DFT-r2SCAN predicts that a two-dimensional structure of tetragonal Sn3MgO4 (I4mm, No. 107) (2-layer stack) (remark: doubtful) has a work function of 2.35 eV.

DFT-r2SCAN gives the (100) surface of orthorhombic Zr3SiO (Cmcm, No. 63) (film 5.2 angstroms in thickness) an average nearest-neighbor distance ⟨dNN⟩ of 2.315 Å, a slab thickness d between the centres of the outermost atoms of 3.885 Å and a shortest interatomic distance d_min of 2.175 Å.

rev-vdW-DF2 predicts that the point defect Cl_{Se} in tetragonal SnCdCuAgSe4 (I-4, No. 82) (sublattice concentration 1/20) (remark: doubtful: it includes the strain energy of another functional's geometry) has a substitution energy of -0.41 eV.

LDA (VWN) predicts that B substituting for N (site 1 of 2) in β-Cr2N (P-31m) (16.7% B) has a DOS near EF (about ±0.4 eV) of 1.087 states/eV per atom.

DFT-HSE06 gives the (110) surface of orthorhombic In3Zr5 (Fmmm, No. 69) (film 5.1 angstroms in thickness) a DOS near EF (about ±0.2 eV) of 0.772 states/eV per atom.

DFT-r2SCAN predicts that the neutral point defect Nb_{Ta} in tetragonal Nb7Ta (I4/mmm, No. 139) (32-atom supercell) has a DOS near EF (about ±0.4 eV) of 1.380 states/eV per atom.

HSEsol predicts that a thin film exposing the (100) face of Ni6Sc2Si (≈8-Å-thick layer with the outermost Ni substituted by Pt, indices in the ordered crystal's lattice basis) has a work function of 4.60 eV.

SevenNet-l3i5 (machine-learned potential) gives tetragonal Sn4In2PdSr2 (I4/mmm, No. 139) a volume of 27.6 Å³/atom.